compound  symmetry  functional  result
monoclinic AlCuLa3  C2/m  r²SCAN  per-atom electron population of the occupied Al(3p) states 2.1; aluminum 3p band centre (filled states only, Fermi level at zero) -1.41 eV
tetragonal MgAg2SbSe4  I-4  r2SCAN+rVV10  per-atom electron population of the occupied Ag(4d) states 9.8; silver 4d band centre (filled states only, Fermi level at zero) -3.85 eV; per-atom electron population of the occupied Sb(5s) states 1.8; antimony 5s band centre (filled states only, Fermi level at zero) -9.78 eV; per-atom electron population of the occupied Sb(5p) states 2.5; per-atom electron population of the occupied Se(4p) states 4.8
monoclinic Ti6CO3N2  C2/m  r²SCAN  per-atom electron population of the occupied Ti(3d) states 2.6; titanium 3d band centre (filled states only, Fermi level at zero) -3.62 eV; per-atom electron population of the occupied C(2p) states 3.4; carbon 2p band centre (filled states only, Fermi level at zero) -4.34 eV; per-atom electron population of the occupied O(2p) states 5.0; oxygen 2p band centre (filled states only, Fermi level at zero) -6.92 eV
tetragonal NiFeGe4  I4/mcm  r²SCAN  per-atom electron population of the occupied Ge(4p) states 2.7; germanium 4p band centre (filled states only, Fermi level at zero) -4.36 eV
monoclinic Sn3Zr2Sc4N3  C2/c  r²SCAN  per-atom electron population of the occupied Sn(5p) states 2.9; tin 5p band centre (filled states only, Fermi level at zero) -3.08 eV; per-atom electron population of the occupied N(2p) states 4.1; nitrogen 2p band centre (filled states only, Fermi level at zero) -4.74 eV
monoclinic Cu2Ba2SbO6  C2/m  r2SCAN+U  per-atom electron population of the occupied Ba(5p) states 5.9; barium 5p band centre (filled states only, Fermi level at zero) -11.96 eV; per-atom electron population of the occupied Cu(3d) states 9.5; copper 3d band centre (filled states only, Fermi level at zero) -3.18 eV; per-atom electron population of the occupied Sb(5s) states 0.7; antimony 5s band centre (filled states only, Fermi level at zero) -9.09 eV
La3Ru2Ga3  C2/m  r²SCAN  per-atom electron population of the occupied Ga(4s) states 1.2; gallium 4s band centre (filled states only, Fermi level at zero) -6.08 eV; per-atom electron population of the occupied Ga(4p) states 2.0; gallium 4p band centre (filled states only, Fermi level at zero) -1.82 eV
triclinic C4H6O2S4  P-1  r2SCAN+rVV10  per-atom electron population of the occupied S(3p) states 3.9; sulfur 3p band centre (filled states only, valence band top at zero) -2.78 eV
monoclinic MnVO4·H2O  C2/c  r2SCAN+U  per-atom electron population of the occupied H(1s) states 0.3; hydrogen 1s band centre (filled states only, valence band top at zero) -7.26 eV
tetragonal AlIn2MgBa  I-4m2  r²SCAN  per-atom electron population of the occupied Ba(5p) states 6.0; barium 5p band centre (filled states only, Fermi level at zero) -13.84 eV; per-atom electron population of the occupied In(5s) states 1.3; indium 5s band centre (filled states only, Fermi level at zero) -5.82 eV; per-atom electron population of the occupied In(5p) states 2.8; indium 5p band centre (filled states only, Fermi level at zero) -2.13 eV
orthorhombic AlMnTa  Imma  r²SCAN  per-atom electron population of the occupied Ta(5d) states 4.1; tantalum 5d band centre (filled states only, Fermi level at zero) -1.91 eV; per-atom electron population of the occupied Mn(3d) states 5.7; manganese 3d band centre (filled states only, Fermi level at zero) -2.87 eV; per-atom electron population of the occupied Al(3p) states 2.5; aluminum 3p band centre (filled states only, Fermi level at zero) -3.54 eV
orthorhombic In2Pt2RhY3Ge  Amm2  r²SCAN  per-atom electron population of the occupied In(5s) states 1.1; indium 5s band centre (filled states only, Fermi level at zero) -5.94 eV; per-atom electron population of the occupied In(5p) states 2.2; indium 5p band centre (filled states only, Fermi level at zero) -2.59 eV; per-atom electron population of the occupied Ge(4s) states 1.4; germanium 4s band centre (filled states only, Fermi level at zero) -9.00 eV
Chevrel-phase Mo6PrS8  -  r²SCAN  per-atom electron population of the occupied Pr(5d) states 1.7; per-atom electron population of the occupied Mo(4d) states 5.2; molybdenum 4d band centre (filled states only, Fermi level at zero) -2.62 eV; per-atom electron population of the occupied S(3p) states 4.5; sulfur 3p band centre (filled states only, Fermi level at zero) -3.91 eV
orthorhombic BiNi2As  Pbcm  r²SCAN  per-atom electron population of the occupied Ni(3d) states 8.9; nickel 3d band centre (filled states only, Fermi level at zero) -2.07 eV; per-atom electron population of the occupied Bi(6s) states 1.9; bismuth 6s band centre (filled states only, Fermi level at zero) -11.24 eV; per-atom electron population of the occupied Bi(6p) states 3.3; bismuth 6p band centre (filled states only, Fermi level at zero) -3.72 eV
monoclinic Au11PtLa  C2/m  r²SCAN  per-atom electron population of the occupied La(5d) states 1.9; lanthanum 5d band centre (filled states only, Fermi level at zero) -3.69 eV; per-atom electron population of the occupied La(4f) states 0.2; lanthanum 4f band centre (filled states only, Fermi level at zero) -2.63 eV; per-atom electron population of the occupied Pt(5d) states 9.2; platinum 5d band centre (filled states only, Fermi level at zero) -2.95 eV
tetragonal SnInAu6  I4/mmm  r²SCAN  per-atom electron population of the occupied Sn(5s) states 1.7; tin 5s band centre (filled states only, Fermi level at zero) -6.94 eV; per-atom electron population of the occupied Sn(5p) states 2.6; tin 5p band centre (filled states only, Fermi level at zero) -4.25 eV
monoclinic TaCdO3F  P21/m  r²SCAN  per-atom electron population of the occupied F(2p) states 5.7; fluorine 2p band centre (filled states only, valence band top at zero) -3.20 eV
trigonal V10Ge6N  P-31m  r²SCAN  per-atom electron population of the occupied V(3d) states 4.0; vanadium 3d band centre (filled states only, Fermi level at zero) -2.04 eV; per-atom electron population of the occupied Ge(4s) states 1.4; germanium 4s band centre (filled states only, Fermi level at zero) -9.73 eV; per-atom electron population of the occupied Ge(4p) states 3.1; germanium 4p band centre (filled states only, Fermi level at zero) -3.88 eV
monoclinic PbS2C2N2  C2/c  r2SCAN+rVV10  per-atom electron population of the occupied N(2p) states 3.7; nitrogen 2p band centre (filled states only, valence band top at zero) -3.69 eV; per-atom electron population of the occupied S(3p) states 4.2; sulfur 3p band centre (filled states only, valence band top at zero) -2.50 eV
orthorhombic RuTi2Zr  Immm  r²SCAN  per-atom electron population of the occupied Zr(4d) states 3.1; zirconium 4d band centre (filled states only, Fermi level at zero) -2.11 eV; per-atom electron population of the occupied Ti(3d) states 2.9; titanium 3d band centre (filled states only, Fermi level at zero) -1.49 eV; per-atom electron population of the occupied Ru(4d) states 7.4; ruthenium 4d band centre (filled states only, Fermi level at zero) -2.82 eV
hexagonal CuRh3Ni3  P63/m  r²SCAN  per-atom electron population of the occupied Ni(3d) states 8.7; nickel 3d band centre (filled states only, Fermi level at zero) -2.30 eV; per-atom electron population of the occupied Rh(4d) states 8.3; rhodium 4d band centre (filled states only, Fermi level at zero) -3.06 eV; per-atom electron population of the occupied Cu(3d) states 9.7; copper 3d band centre (filled states only, Fermi level at zero) -2.99 eV
Li4PbGeO6  C2  r²SCAN  per-atom electron population of the occupied Ge(4p) states 0.9; germanium 4p band centre (filled states only, valence band top at zero) -3.86 eV; per-atom electron population of the occupied O(2p) states 5.1; oxygen 2p band centre (filled states only, valence band top at zero) -1.88 eV
Hg3(AsO4)Cl  P213  r²SCAN  per-atom electron population of the occupied Hg(5d) states 9.9; mercury 5d band centre (filled states only, valence band top at zero) -5.29 eV; per-atom electron population of the occupied As(4s) states 0.5; arsenic 4s band centre (filled states only, valence band top at zero) -8.77 eV; per-atom electron population of the occupied As(4p) states 1.2; arsenic 4p band centre (filled states only, valence band top at zero) -4.77 eV
triclinic C17H16Br2N2O2Zn  P-1  r2SCAN+rVV10  per-atom electron population of the occupied N(2p) states 3.7; nitrogen 2p band centre (filled states only, valence band top at zero) -5.15 eV; per-atom electron population of the occupied H(1s) states 0.7; hydrogen 1s band centre (filled states only, valence band top at zero) -6.08 eV; per-atom electron population of the occupied Zn(3d) states 10; zinc 3d band centre (filled states only, valence band top at zero) -5.13 eV
ScNbRu2  Pmma  r²SCAN  per-atom electron population of the occupied Sc(3d) states 1.8; scandium 3d band centre (filled states only, Fermi level at zero) -2.43 eV; per-atom electron population of the occupied Nb(4d) states 4.0; niobium 4d band centre (filled states only, Fermi level at zero) -3.39 eV; per-atom electron population of the occupied Ru(4d) states 7.4; ruthenium 4d band centre (filled states only, Fermi level at zero) -2.85 eV
Ag3SiCl2F6  C2/m  r²SCAN  per-atom electron population of the occupied Ag(4d) states 9.7; silver 4d band centre (filled states only, Fermi level at zero) -2.12 eV; per-atom electron population of the occupied Si(3p) states 0.6; silicon 3p band centre (filled states only, Fermi level at zero) -6.09 eV; per-atom electron population of the occupied Cl(3p) states 5.4; chlorine 3p band centre (filled states only, Fermi level at zero) -2.92 eV
orthorhombic AlRu3La3  Cmcm  r²SCAN  per-atom electron population of the occupied Al(3p) states 1.9; aluminum 3p band centre (filled states only, Fermi level at zero) -2.56 eV
CaRhPdGe2  I-4m2  r²SCAN  per-atom electron population of the occupied Ge(4p) states 3.1; germanium 4p band centre (filled states only, Fermi level at zero) -3.61 eV
delafossite AgLuO2  R-3m  r²SCAN  per-atom electron population of the occupied O(2p) states 5.0; oxygen 2p band centre (filled states only, valence band top at zero) -2.81 eV
PuF5  I4/m  r2SCAN+rVV10  per-atom electron population of the occupied Pu(6d) states 1.2; plutonium 6d band centre (filled states only, valence band top at zero) -3.86 eV; per-atom electron population of the occupied Pu(5f) states 4.5; plutonium 5f band centre (filled states only, valence band top at zero) -1.48 eV; per-atom electron population of the occupied F(2p) states 5.3; fluorine 2p band centre (filled states only, valence band top at zero) -2.96 eV
orthorhombic Ag2Ru2La7  Cmmm  r²SCAN  per-atom electron population of the occupied La(5d) states 2.2; lanthanum 5d band centre (filled states only, Fermi level at zero) -1.54 eV; per-atom electron population of the occupied La(4f) states 0.2; lanthanum 4f band centre (filled states only, Fermi level at zero) -1.65 eV; per-atom electron population of the occupied Ru(4d) states 7.3; ruthenium 4d band centre (filled states only, Fermi level at zero) -2.21 eV
tetragonal ordered LaIn0.5Ga2Al1.5  P-4m2  r²SCAN  per-atom electron population of the occupied Al(3p) states 2.0; aluminum 3p band centre (filled states only, Fermi level at zero) -3.98 eV